compound, symmetry, system, method, density of states within about 0.2 eV of the Fermi level [states/eV per atom], energy relative to the unstrained cell [meV/atom], "mean in-plane stress, positive in tension [GPa]"
TaNbC2, P-6m2, -0.75% biaxial strain in the (0001) plane, PBE, 0.838, 2.560, -4.732